First-principles data

compound	space group	system	functional	remark	result	experimental value
ZnO	-	point defect As(Zn)	HSE06	the host's gap may be too narrow	(3+/+) thermodynamic transition level above the valence band edge 1.75 eV; (3+/+) thermodynamic transition level below the conduction band edge 0.79 eV	-
C-type Y2O3	-	point defect Zr(Y), most favourable atomic arrangement for each defect charge	r2SCAN	its two charges lie on unlike sites or axes; not checked against measurements	(+/0) thermodynamic transition level above the valence band edge 4.32 eV; pressure coefficient of the (+1/0) transition level relative to the valence band maximum 15 meV/GPa; pressure coefficient of E_C − ε(+1/0) 12 meV/GPa	-
monoclinic HfO2	-	point defect Bi(Hf), most favourable atomic arrangement for each defect charge	HSE06	not checked against measurements	(+/-) thermodynamic transition level above the valence band edge 2.03 eV; pressure coefficient of the (+1/-1) transition level relative to the valence band maximum 29 meV/GPa; pressure coefficient of E_C − ε(+1/-1) -28 meV/GPa	-
zinc-blende GaAs	F-43m	Cd on Ga's site	r²SCAN with HSE06 band edges + a hydrogenic model with r²SCAN's band mass	spin-orbit coupling matters here, and is left out; this method missed its lab check	acceptor ionization energy (0/-) 0.03 eV; (0/-) thermodynamic transition level below the conduction band edge 1.33 eV	GaAs (F-43m): defect level above the valence band = 0.0345 eV (for Cd, acceptor, Ga site); GaAs (zincblende, F-43m): defect level above the valence band = 0.0347 eV (for Cd, acceptor)